When HCHO* → CH2* + O* on Ru(0001) precovered with 2.9 CH2CHCH2/nm² (A = 1.02 nm²) is calculated with harmonic transition-state theory on RPBE//rev-vdW-DF2 (remark: any barrier to entering the layer is left out), the log10(sr) at 300 °C, with sr the reactive sticking coefficient without blocking by the layer is -6.9.